Calculations on Br substituting for Se (site 2 of 2) in ScInSe2 [R3m] (1 in 14) with LAK yield a computed widest DOS gap near the Fermi level EF of 1.059 eV and a computed energy gap between occupied and unoccupied states of 0.000 eV.
With LDA, we obtain for an ultrathin sheet of monoclinic ordered W0.5Mo0.5S1.5Te0.5 [Cm] (2-layer) a computed minimum vertical band gap of 0.566 eV.
With mBEEF, we obtain for a (100)-oriented tetragonal Sr2Ca2Mg surface [I4/mmm] (d_slab = 8.3 Å) (remark: doubtful: it includes the strain energy of another functional's geometry) a surface energy per unit area of 0.51 J m-2.
Calculations on In replacing Tl in trigonal YPdTl [P31m] (site fraction 1/9) with r2SCAN+D3(BJ)-ATM yield a DOS within ~0.4 eV of EF of 0.577 states/eV per atom.
With PET-MAD-S 1.6 (machine-learned potential), we obtain for a neutral Se vacancy defect (site 4 of 6) in monoclinic PdZrMoSe6 [Cm] (27-atom cell, chemical potentials of the pure elements) (remark: doubtful: it includes the strain energy of another functional's geometry) an E_form of 0.82 eV.
With r2SCAN+rVV10, we obtain for an ultrathin sheet of monoclinic PbGe2Br6 [C2/m] (layer count 1) an electron affinity χ of 4.12 eV.
Calculations on an ultrathin sheet of trigonal Ni2Al2Se5 [P-3m1] (layer count 1) with rVV10 (remark: not the ground state; doubtful) yield a ΔHf of -0.47 eV per atom.
Calculations on Al4As3Sb [Cm] with PBEsol yield a polycrystalline shear modulus in the Voigt-Reuss-Hill approximation of 34.86 GPa, a VRH Young's modulus of 89.00 GPa, a polycrystalline Poisson's ratio ν (Hill average) of 0.276 and a calculated Vickers hardness (empirical relation) of 5.264 GPa.